2H-MoTe2, two-dimensional (2D) nanosheet, 1 layer by GLLB-SC => hole effective mass mh* harmonically averaged over directions 0.632 m₀
SnTaS2 (space group P6_3/mmc), neutral C interstitial (C_i), 32-atom cell by PBE => max. displacement of host atoms 1.252 Å
Ti3CN2 (space group Cmmm), (0 1 0) surface plane, 19.1 Å film by r2SCAN => γ_surf 1.66 J/m²
Al2GaN3 (space group P-3m1), (11-20) surface plane, 5.8 Å film by r2SCAN => average nearest-neighbor distance 1.908 Å, vertical distance between the film's topmost and bottommost nuclei 4.296 Å, shortest interatomic contact 1.884 Å
Cd2La3Ca3 (space group R-3m) by SevenNet-l3i5 (machine-learned potential) => formation energy from the elements -0.12 eV/atom
W4Ti (space group Fmmm), (0 1 0) surface plane, 9.0 Å film by PBE => electronic density of states near the Fermi level (within about 0.2 eV) 0.878 states/eV per atom
TaAlO4 (space group P2/c), (0 0 1) surface plane, 7.3 Å film by r2SCAN => CBM depth below vacuum 3.48 eV
VTiGe2Si2 (space group F222), (1 1 0) surface plane, 8.4 Å film by MACE-MPA-0 (machine-learned potential) => γ_surf 1.90 J/m²
CoFeB (space group Fmmm), (1 1 0) surface plane, 3.6 Å film by PBE (remark: doubtful: it includes the strain energy of another functional's geometry) => γ_surf 2.72 J/m²
NaCu2 (space group Fd-3m), Zn substituting for Cu, 1 in 16 by PBEsol => substitutional energy -0.37 eV
rutile-type VF2, substitutional O on the F site (O_F), under +0.5% of biaxial strain in the (001) plane, 1 in 16 by PBEsol => calculated largest Eg near the Fermi energy 0.410 eV, calculated ε(lowest unoccupied) − ε(highest occupied) 0.410 eV
ZnSnSb2 (space group I-42d), (110) surface, 4.4 Å film by PBEsol => γ_surf 0.47 J/m²